Crystal & Space group & System & Method & Remark & Result \\
\hline
amorphous In-Ga-Zn oxide (In:Ga:Zn = 3:2:1) & - & O atom (bonded to 1 In, 2 Ga and 1 Zn; 2.88 Å from the defect) at an O vacancy with two H 2.1 and 4.1 Å away (charge +2; as one H on metal and a hydroxyl; the missing O was bonded to 1 In and 2 Ga; the metals nearest to the vacant site are Ga at 2.4 Å, In at 2.5 Å, Ga at 2.6 Å, In at 3.2 Å and In at 3.3 Å) & r2SCAN & such values missed their lab check; a learned potential made the glass; the sign means little, as η is near 1 & ¹⁷O quadrupole coupling constant (C_Q) -2.25 MHz; quadrupolar asymmetry parameter η_Q 0.91 \\
wurtzite aluminum nitride & - & yttrium substitutional on aluminum complexed with a magnesium substitutional on aluminum, charge 0, spin 1/2, about Cs symmetry, nucleus: N with 3 Al at 1.85 to 1.88 Å and 1 Y at 2.14 Å, 3.7 Å from the atom with the most spin, mean of 2 alike & r2SCAN on HSE06 geometries & - & ¹⁴N nuclear quadrupole coupling constant -0.99 MHz; integrated spin magnetization in the atom's Voronoi volume 0.032 electrons \\
transition state for inward diffusion of F at Ti5Si3(0001) with mixed Si/Ti termination & - & θ_F = 10.4 nm⁻² (5 atoms/cell), least-bound adatom between its lowest on-surface minimum and its lowest subsurface minimum at depth ≤ 2.15 Å, rest of the adlayer still adsorbed & rev-vdW-DF2 & - & smaller of the two fluorine normal-mode frequencies transverse to the reaction path with the host immobilized 240 1/cm; higher frequency of the two F modes orthogonal to the reaction coordinate in a rigid host 430 1/cm \\
hydroxylated hexagonal-phase La2O3 (0001) (OH coverage = 10.0 nm⁻²) & - & reaction O-La(iPrCp)2* + H2O → O-La(iPrCp)(OH)* + iPrCpH (co-reactant's ligand exchange; following O-H* + La(iPrCp)3 → O-La(iPrCp)2* + iPrCpH; the grafted La is bonded to one O and two OH of the surface), 1.20 nm² supercell & r2SCAN+rVV10 & this method missed its lab check on barriers; the barrier may be largely the molecule's release from another site; the path ends above the lowest product, and the step's own rise may be far lower & overall energy barrier including desorption (largest rise from any state to a later one) 1.75 eV \\
Mo–O bond cleavage in MoO2(OH)-OMoO2OH (a cluster model of MoO3) by H3PO4 in aqueous solution & - & 4 extra explicit H2O, [etchant] = 1 M, incoming ligand coordinates to the metal first & ωB97M-V/SMD//B3LYP-D4 & this method missed its lab check; includes the metal's uptake of water; the metal may hold too few waters; forms with a further bridge, which can be much lower, were left out & Gibbs energy change ΔG for forming the prereaction complex from the separated reactants at 25 °C 4.6 kJ mol⁻¹; Gibbs free energy of the first transition state (Mo-O bond formation) relative to the separated reactants at 25 °C 10.3 kJ mol⁻¹; Gibbs free energy of the first intermediate (bond intact, new non-water ligand on the metal) relative to the separated reactants at 25 °C -19.7 kJ mol⁻¹; ΔG of TS2 vs. separated reactants (H transfer, 25 °C) 9.9 kJ mol⁻¹; Gibbs energy of the 2nd intermediate with respect to the infinitely separated reactants at 25 °C (bond retained, new group other than water coordinated to the metal) -0.4 kJ mol⁻¹; ΔG‡ for Mo-O bond cleavage via TS3 measured from the separated reactants at 25 °C 25.3 kJ mol⁻¹ \\
monoclinic ZrO2 & P21/c & Ge on Zr's site next to Y on Zr's site, charge 0, spin 1/2, about C1 symmetry, nucleus: Zr with 7 O at 2.07 to 2.21 Å, 2.18 Å from the atom with the most spin & DD-PBE0 on HSE06 geometries & a lower, rearranged state exists & quadrupolar coupling constant of ⁹¹Zr -26.4 MHz; integrated spin magnetization in the atom's Voronoi volume -0.006 electrons \\
amorphous SiOₓ with x = 1.5 (modelled as Si44O66) & - & reaction Si-O + NH3 → Si-NH2 + H-O of one molecule with one Si-O bond, lowest found in a search over such bonds & r2SCAN on r2SCAN+rVV10 geometries & the same calculation in r2SCAN+rVV10 missed its lab check on reaction energies; the glass is a bond-switching model & net reaction energy E_rxn (reference: molecule in vacuum and empty glass matrix, negative values favorable) 0.21 eV \\
SiO2 layer on the (110) surface of silicon & - & O atom (bonded to 2 Si at 1.60 to 1.68 Å with an angle of 124°; 3.2 Å from the defect's centre; 4.3 Å into the amorphous SiO2 from the interface) at a Si dangling bond (backed by two O and one Si) with added O (charge -1; 1.8 Å into the amorphous SiO2 from the interface) in a stack & PBEsol ΔSCF on HSE06 geometries & atoms' shifts narrowly missed their lab check; one small model of the interface & core-level shift (CLS) of O 1s from its mean binding energy inside the pristine (defect-free) amorphous SiO2 -1.40 eV; initial-state O 1s CLS vs. the mean line of the defect-free a-SiO2 interior -1.18 eV; core-hole screening part of the oxygen 1s XPS peak shift from the mean position inside the defect-free amorphous SiO2 layer -0.22 eV \\
bare Ru(0001) & - & band of the skeletal bend at C bonded to two C, O and Ru (the 4th highest in wavenumber of 4 such; one mode per cell) at the reacting site after the step Cu(acac)2 → Cu(acac)* + acac*, 1.0 nm² cell & r2SCAN+rVV10 & the product may have lower forms & weight of the assigned motion in the band 42 % \\
amorphous ternary oxide containing gallium and zinc in a mole ratio of 2 to 1 & - & O atom (bonded to 1 Ga and 2 Zn at 1.80 to 1.95 Å), pristine structure from quench run 8 & r2SCAN & such values missed their lab check; a learned potential made the glass & ¹⁷O quadrupole coupling constant (C_Q) 4.85 MHz; quadrupolar asymmetry parameter η_Q 0.63 \\
bare Cu(100) & - & C atom (bonded to 2 C and N, and to Cu of the surface) of intact adsorbed aniline, coverage 0.99 per nm² & RPBE ΔSCF on r2SCAN+rVV10 geometries & not checked against measurements & core-level C 1s binding-energy shift (relative to C bonded to N and 2 C in gaseous aniline, after adding the adsorbate-free surface's work function) -1.09 eV \\
non-crystalline In–Ga–Zn oxide with [In]:[Ga]:[Zn] = 4:2:3 & - & O atom (bonded to 1 In, 1 Ga and 2 Zn; 3.04 Å from the defect) at an O vacancy with one H 2.8 Å away (charge -1; as H on metal; the missing O was bonded to 3 In; the metals nearest to the vacant site are In at 1.9 Å, In at 2.0 Å, In at 2.5 Å, In at 3.1 Å and In at 3.2 Å) & r2SCAN & such values missed their lab check; a learned potential made the glass; metals trap two of the electrons, and in HSE06 such forms are almost never as stable as charge +1 & ¹⁷O quadrupole coupling constant (C_Q) -2.67 MHz; quadrupolar asymmetry parameter η_Q 0.56 \\
non-crystalline In–Ga–Zn oxide with [In]:[Ga]:[Zn] = 10:1:1 & - & In atom (neighbours O at 1.98, 1.99, 2.08 and 2.10 Å; nearest metal In at 3.20 Å; 5.45 Å from the defect) at an O vacancy holding one H (charge 0; as H on metal; the missing O was bonded to 2 In and 1 Ga; nearest metals Ga at 2.1 Å, In at 2.4 Å, In at 2.8 Å, In at 3.2 Å and In at 3.5 Å) & HSE06 on r2SCAN geometries & a learned potential made the glass; it may ionize in a larger cell; this form is never the stable one in HSE06 & l = 0 component of the spin population in the atom's PAW augmentation sphere 0.004 electrons; p-orbital spin population in the atom's PAW sphere 0.000 electrons; net spin of d character in the atom's projector augmented-wave sphere 0.000 electrons \\
tetragonal lead titanate & P4mm & potassium in an interstitial position & HSE06 & a lower state may be missing; the host's gap is unsure; this method missed its lab check & charge-state transition level (+1/0) referenced to the VBM 2.75 eV; charge-state transition level (+1/0) under the CBM 0.37 eV \\
gas-phase ligand exchange Ni(acac)2 + Al(CH3)2Cl → Ni(acac)Cl + Al(acac)(CH3)2 & - & acac: acetylacetonate & ωB97M-V//ωB97X-D3(BJ) & not checked against measurements; a ground state's spin is unsure & enthalpy of the transition state at 298 K relative to the separated reactants for step 2 of 2 on the triplet pathway -93.7 kJ mol⁻¹ \\
SiH4 adsorbed on Si-terminated Mo3Si(110) precovered with 5.9 I per nm² & - & 1.35 nm² cell & rev-vdW-DF2 & a rough estimate, and no saddle & E_pen through the adlayer (relative to the gas phase) 1.03 eV \\
gas-phase conversion of AlH2(CH3) to AlH3 via protonolysis by H2 with release of CH4 & - & - & PBE0-D3(BJ)//ωB97X-D3(BJ) & - & ΔH_rxn at 298 K -13.3 kJ mol⁻¹ \\
TS1 in water for the HF2⁻ ion breaking the Si-O linkage of Si(CH3)(OH)2-OSiH3 (cluster model for a low-k organosilicate dielectric) & - & no further explicit waters, etchant at 1 mol/L, associative path; at this point: Si-F forms & ωB97M-V/SMD//B3LYP-D4 & - & Wiberg bond order between the central Si and the leaving O 0.61; intrinsic atomic orbital partial charge on the central silicon atom 1.81 e; IAO charge on the leaving O -1.04 e; WBI of the forming Si–F bond 0.23 \\
amorphous ternary oxide containing indium and gallium in a mole ratio of 1 to 2 & - & Ga atom (bonded to 5 O; to 4 O without the defect; 3.19 Å from the defect) at an O vacancy holding two H (charge +2; as one H on metal and a hydroxyl; the missing O was bonded to 3 Ga; nearest metals Ga at 1.8 Å, Ga at 2.3 Å, Ga at 2.7 Å, Ga at 3.0 Å and Ga at 3.0 Å) & r2SCAN & not checked against measurements; a learned potential made the glass; without the cell's charged background, about 0.2 eV higher per unit of positive charge; with the core hole its sign may differ & ΔE_B(Ga 1s, initial state) with respect to the pristine-film Ga average 0.49 eV; initial-state contribution to the Ga 1s binding energy shift, referenced to the same atom with no defect present 0.02 eV \\
amorphous In-Zn oxide (In:Zn = 5:1) & - & O atom (bonded to 3 In and 1 Zn; 2.32 Å from the defect) at an O vacancy (charge 0; the missing O was bonded to 3 In; nearest metals In at 2.3 Å, In at 2.3 Å, In at 2.4 Å, In at 2.8 Å and In at 3.2 Å) & r2SCAN & such values missed their lab check; a learned potential made the glass; the sign means little, as η is near 1 & ¹⁷O quadrupole coupling constant (C_Q) -3.03 MHz; quadrupolar asymmetry parameter η_Q 0.97 \\
alpha-quartz silica & - & fluorine in an interstitial position complexed with a hafnium substitutional on silicon, spin-polarized, total moment 0 μB at charge state +1 and 1 μB at charge state 0, not the lowest-energy structure but a metastable one at charge state 0 & HSE06 & it has rearranged away from the named sites; the same atoms are lower as another defect; the carrier changes its orbital on the way; one vibration describes it poorly; from an extrapolated curve; such barriers missed their lab check, and real ones can be far lower & classical barrier to electron trapping by the defect in charge state +1, from configuration-coordinate curves 0.00 eV \\
amorphous ternary oxide containing indium and zinc in a mole ratio of 1 to 2 & - & In atom (bonded to 6 O; 3.07 Å from the defect) at an O vacancy holding one H (charge -1; as H on metal; the missing O was bonded to 2 In and 2 Zn; nearest metals Zn at 1.9 Å, In at 1.9 Å, Zn at 2.4 Å, In at 2.6 Å and Zn at 3.0 Å) & r2SCAN & not checked against measurements; a learned potential made the glass; it may ionize in a larger cell; metals trap two of the electrons, and in HSE06 such forms are almost never as stable as charge +1; without the cell's charged background, about 0.2 eV higher per unit of positive charge; with the core hole its sign may differ & ΔE_B(In 1s, initial state) with respect to the pristine-film In average -0.39 eV; initial-state contribution to the In 1s binding energy shift, referenced to the same atom with no defect present -0.12 eV \\
clean CoSi2(111) with the surface stacking sequence Si/Co/Si & - & Br atom (in Br2Si; bonded to Si; one of 2 alike) of reacted SiBr4 (split into Br2Si (on Co and Si) and 2 × Br (on Co and Si)), areal coverage of 0.91 per square nanometer & RPBE ΔSCF on r2SCAN+rVV10 geometries & not checked against measurements; other products may be lower & Br 3d5/2 BE shift (after adding the work function of the surface without adsorbates, reference: Br attached to Si in SiBr4 vapor) -2.44 eV \\
clean anatase TiO2(101) surface & - & intact adsorbed SiH(NMe2)3, areal coverage of 0.86 per square nanometer & r2SCAN on r2SCAN+rVV10 geometries & at best metastable, as a reacted form is lower & vacuum-level shift upon adsorption (vs. the adsorbate-free surface) -1.26 eV \\
bixbyite yttrium oxide & - & hafnium substitutional on yttrium, Y site with O coordination number 6 and average bond distance 2.28 Å, supercell moment 1 μB for charge 0, 0 μB for charge -1, metastable atomic arrangement for charge -1 & DD-r2SCAN & a lower electronic state was found; the host also self-traps holes; such values missed their lab check & 0 K emission peak width (FWHM) for capture of a VBM hole by the -1 charge state 0.50 eV \\
gaseous GaCp3 & - & name: tris(cyclopentadienyl)gallium & binary-encounter-Bethe (BEB) theory on Hartree-Fock orbitals with an ωB97M-V threshold & not checked against measurements & ionization rate constant K_iz for Maxwellian electrons at T_e = 2 eV 1.8e-15 m³/s; ionization rate constant K_iz for Maxwellian electrons at T_e = 3 eV 1.1e-14 m³/s; ionization rate constant K_iz for Maxwellian electrons at T_e = 5 eV 5.8e-14 m³/s; ionization rate constant K_iz for Maxwellian electrons at T_e = 10 eV 2.6e-13 m³/s \\
H interstitial near the a-SiO2/β-Ga2O3(-201) interface & - & 1.6 Å into the amorphous SiO2 from interface 2, bonded to 1 O at charge +1, bonded to 1 Ga at charge -1, Fermi level at the VBM of β-Ga2O3, against H2 molecules & HSE06 & one site in one model; not checked against measurements & ΔE_f, charge state -1 4.00 eV \\
pristine Al(111) & - & ordered monolayer of the phosphonic acid C12H24F3O3P (R-PO(OH)2 → RPO3H* + ½ H2, R = 12,12,12-trifluorododecyl), packing density 4.15 molecules/nm², 2 per supercell & rev-vdW-DF2 & this kind of calculation missed its lab check; such tilts were far too large & average angle between the molecular tails and the surface normal 41.5 ° \\
amorphous In-Ga-Zn oxide (In:Ga:Zn = 1:3:6) & - & nearest metal to an H on metal at an O vacancy holding one H (charge +1) & r2SCAN & such values missed their lab check; a learned potential made the glass; some sites include a lasting rearrangement of the glass & magnitude of the ⁶⁷Zn quadrupole coupling constant C_Q, averaged over 9 sites where the metal is Zn 24.7 MHz; min abs(C_Q) of ⁶⁷Zn over 9 sites where the atom is Zn 13.2 MHz; max abs(C_Q) of ⁶⁷Zn over 9 sites where the atom is Zn 58.2 MHz; 1σ variation over 9 Zn sites in the unsigned ⁶⁷Zn NMR quadrupolar coupling C_Q 13.9 MHz; absolute ⁷¹Ga C_Q (mean of 13 sites where that metal is Ga) 16.2 MHz; lower end of the range of unsigned ⁷¹Ga quadrupole couplings C_Q at 13 such gallium sites 7.7 MHz \\
corundum (alumina) & - & vanadium substitutional on aluminum, neutral charge state, spin moment 2 μ_B, defect density 1×10²⁰ cm⁻³, orientationally averaged & HSE06 (partly with r2SCAN force constants) + T-matrix and Boltzmann transport & the same calculation in r2SCAN missed its lab check; leaves out scattering by the defect's spin or reorientation & lattice thermal conductivity at 300 K with defect scattering from the mass difference only 35.2 W/m·K; lattice thermal conductivity κ_L at 300 K including only the force-constant perturbation of the defect 36.1 W/m·K \\
a 2-atom Zn cluster on Si(111), with one CH3 on each top Si atom & - & lowest form found, unreacted with the surface & HSE06+D3(BJ)//r2SCAN+rVV10 & the same calculation in r2SCAN+rVV10 missed its lab check & average adatom–adatom binding energy per atom of the cluster, isolated-adatom reference (positive = attractive) 0.04 eV; adatom detachment energy (one atom, final state an isolated adatom) 0.08 eV; E_b/n relative to isolated gas-phase atoms (positive = bound) 0.24 eV \\
initially bare monoclinic HfO2(-111), then modified (O replaced by S: 6.9 per nm²) & - & recoil ejection of Hf from the surface, kick along the outward normal to the Hf atom, which has 5 Hf-S bonds to the surface and lies 1.21 Å below the highest atom, 1.31 nm² cell at 0 K, one trajectory after a recoil of 16.09 eV, the departing fragment being the kicked atoms with any ligands that hung on them, less any that have broken away & r2SCAN molecular dynamics & - & drag-back force on the escaping fragment at 109.37 fs 3.77 eV/Å; drag-back force on the escaping fragment at 133.37 fs 6.84 eV/Å; drag-back force on the escaping fragment at 232.68 fs -1.99 eV/Å \\